OH-terminated amorphous SiO2 (4.1 OH nm⁻²), C atom (in C4H8O; bonded to 2 H and 2 C; C-C 1.52 Å) of reacted butanal (inserted into a surface Si-O bond), θ = 0.69 nm⁻² | PBEsol ΔSCF on r2SCAN+rVV10 geometries (remark: its lab check passed, but had no case like this; one small patch, and a learned potential made the glass; the surface is metastable, as it has a lower form; other products may be lower) | C 1s binding energy (referenced to the vacuum level of the adsorbate-free surface, calibrated to one measured line): 290.20 eV
CNH2* dissociation to CNH* + H* on the (110) face of the γ phase of TiAl, Al-terminated | r2SCAN+rVV10//rev-vdW-DF2 (remark: not checked against measurements; the slab's lower magnetic state isn't used) | surface reaction energy ΔE, each adsorbate in its own cell: -0.33 eV
amorphous Ga-Zn-O with Ga:Zn = 5:1, Ga atom (bonded to 4 O; to 5 O without the defect; 2.30 Å from the defect) at an O vacancy (charge 0; the missing O was bonded to 3 Ga; nearest metals Ga at 1.6 Å, Ga at 1.6 Å, Ga at 2.3 Å, Ga at 3.3 Å and Ga at 3.7 Å) | LAK on r2SCAN geometries (remark: such values missed their lab check; a learned potential made the glass) | gallium-71 quadrupolar coupling C_Q: 25.1 MHz
amorphous Ga-Zn-O with Ga:Zn = 1:5, Zn atom (bonded to 4 O; 3.94 Å from the defect) at interstitial H (charge -1; as H on metal; nearest metals Zn at 1.6 Å, Zn at 1.7 Å, Zn at 2.2 Å, Zn at 2.8 Å and Zn at 3.2 Å) | r2SCAN (remark: such values missed their lab check; a learned potential made the glass; usually not the lowest form at this charge; includes a lasting rearrangement of the glass) | ⁶⁷Zn NQCC (C_Q): 13.6 MHz | quadrupolar asymmetry parameter η_Q: 0.55
surface reaction C2H5(ads) + O(ads) → C2H4(ads) + OH(ads) on Ir(111) | harmonic transition-state theory on r2SCAN+rVV10//rev-vdW-DF2 (remark: the same calculation in rev-vdW-DF2 missed its lab check on barriers) | base-10 logarithm of the per-site forward rate constant in s⁻¹ at 200 °C and unit coverages: 0.8 | base-10 logarithm of the per-site forward rate constant in s⁻¹ at 300 °C and unit coverages: 2.8 | base-10 logarithm of the per-site forward rate constant in s⁻¹ at 400 °C and unit coverages: 4.2 | log10 of the reverse rate coefficient in s⁻¹ per surface site at 300 °C, for unit coverages of the reacting species: 2.4
gas-phase dissociative ionization e⁻ + Nb(NEt2)3 → Nb(NEt2)2 + NEt2⁺ (rearranged) + 2 e⁻ | r2SCAN-D4//ωB97X-D3(BJ) (remark: not checked against measurements) | thermochemical reaction threshold ΔE(0 K): 8.26 eV
aqueous silicon nitride etch step in which water breaks the Si-N bond of the model cluster Si(NH2)3-NH2 with the help of F⁻, explicit solvation by 3 further H2O, 1 mol dm⁻³ etchant, by an associative mechanism | ωB97M-V/SMD//B3LYP-D4 (remark: this method missed its lab check) | E_el(reactant complex) − E_el(separated reactants): -44.9 kJ mol⁻¹ | E_el(TS1, Si-O formation) − E_el(separated reactants): 24.9 kJ mol⁻¹ | relative electronic energy of the adduct intermediate (separated reactants set to zero): -66.4 kJ mol⁻¹ | ΔE(TS2, Si–N cleavage) relative to separated reactants: -49.5 kJ mol⁻¹ | electronic energy of the post-reaction complex with respect to the separated reactants: -84.0 kJ mol⁻¹
monoclinic HfO2 (space group P2_1/c), H–C defect pair (H_i–C_O), defect charge -1, O site with CN = 4, host d(O–Hf) = 2.14–2.25 Å | r2SCAN (remark: such values missed their lab check, which had only other elements; the frozen core may make Hf's shifts 10 to 20% too large) | initial-state Hf 4f BE shift vs. pristine bulk (one atom, 2.1 Å from defect center): -0.65 eV | initial-state Hf 4f BE shift vs. pristine bulk (one atom, 2.2 Å from defect center): -0.53 eV | initial-state Hf 4f BE shift vs. pristine bulk (one atom, 2.3 Å from defect center): -0.60 eV | initial-state Hf 4f BE shift vs. pristine bulk (one atom, 2.7 Å from defect center): -0.47 eV
gas-phase reaction LaCp2I → LaCp2 + I | a collision-limit estimate on ωB97M-V//PBE0-D3(BJ) (remark: not checked against measurements) | log10 of an upper bound on the high-pressure rate constant in s⁻¹ at 200 °C: -28.1 | log10 of an upper bound on the high-pressure rate constant in s⁻¹ at 300 °C: -20.5 | log10 of an upper bound on the high-pressure rate constant in s⁻¹ at 400 °C: -15.1
aqueous cleavage of the Si-O bond of Si(OH)3-OAs(OH)2 (a cluster model of arsenic-doped oxide) by HF with H3O⁺, reactants plus 3 explicit H2O, preformed etchant complex conc. 1 M, associative mechanism | LC-ωPBE-D3(BJ)/SMD//B3LYP-D4 (remark: this method missed its lab check) | ΔG‡ at 25 °C (maximum rise in G from the reactants or any prior minimum): 53.9 kJ mol⁻¹ | log10 k (Eyring, per bond, k in s⁻¹, 25 °C, 1 M preassociated etchant): 3.4
amorphous Ta2O5 surface with an OH density of 4.7 nm⁻², bis(ethylcyclopentadienyl)ruthenium adsorbed on a full inhibitor layer of aniline (bound by aniline + OH* → C6H6N* + H2O; 3.9 per nm²), less one molecule per cell,, A = 1.27 nm² per cell | r2SCAN+rVV10 (remark: crowded by its periodic images; one patch of a glass that a learned potential made; the slab has a lower form) | shortest distance from the molecule's C to an inhibitor's H: 2.48 angstrom | vertical position of the precursor's Ru atom relative to the topmost non-hydrogen atom of the unperturbed layer, positive above: 1.4 angstrom | adsorbate net charge from Bader analysis: 0.01 e
gaseous SnH2(OH)2, name: dihydridodihydroxotin | CCSD(T)//ωB97X-D3(BJ) (remark: not checked against measurements) | vertical ionisation energy (VIE): 11.21 eV | IE_ad: 10.33 eV | adiabatic electron affinity (AEA): 0.16 eV | VDE of the anion: 1.62 eV
H-terminated Si(111) (one H per top-layer Si atom), O atom (in ClMoO2; bonded to Mo; one of 2 alike) of the adsorbed product of the step Si-H* + MoO2Cl2 → Si-MoO2Cl* + HCl, θ = 0.87 nm⁻² | r2SCAN on r2SCAN+rVV10 geometries (remark: the product may have lower forms) | ground-state Bader charge of O: -0.80 e
hydroxylated monoclinic ZrO2(-111), with 4.5 bridging OH per nm², reaction [C4H8O]H* + Hf(NMe2)4 → [C4H8O]Hf(NMe2)3* + HNMe2 (Hf(NMe2)4 = tetrakis(dimethylamido)hafnium) at a full inhibitor layer of butanal (bound by butanal + H* → C4H9O*; 3.0 per nm²), less one molecule per cell,, 1.33 nm² cell, gas at 10 Pa | transition-state theory on rev-vdW-DF2//r2SCAN+rVV10 (remark: not checked against measurements; an unconfirmed saddle; the separated products may be too high; with estimated vibrations) | log10 of the net rate per site in s⁻¹ at 150 °C, for this reaction in the absence of competing ones: -1.7 | log10 of the net rate per site in s⁻¹ at 250 °C, for this reaction in the absence of competing ones: -2.9 | log10 of the net rate per site in s⁻¹ at 350 °C, for this reaction in the absence of competing ones: -3.8
W_i in amorphous Ti37Al27C36, atom relaxed after insertion at the largest voids, unweighted mean over sites | r2SCAN (remark: not checked against measurements; a learned potential made the glass) | E_sol (ref. bulk W): 0.91 eV
bixbyite In2O3, migration of the Sn_In–Va_In pair, path: the lowest for long-range travel, charge -2 | PBEsol (remark: a rival form or path lies close; not checked against measurements) | pressure derivative of the migration barrier, dE_m/dP: 1.0 Å3 | dE_m/dε for in-plane biaxial strain, (001) plane (ε > 0 in tension, min. over orientations): -111 meV/% | strain derivative of the migration barrier for biaxial strain in the (001) plane (tensile positive), maximum over orientations: 94 meV/% | smallest signed change in migration barrier per unit tensile strain over all orientations, uniaxial stress along [110]: -50 meV/% | largest (most positive) strain coefficient of the migration energy among orientations, under uniaxial tension along [110]: 71 meV/%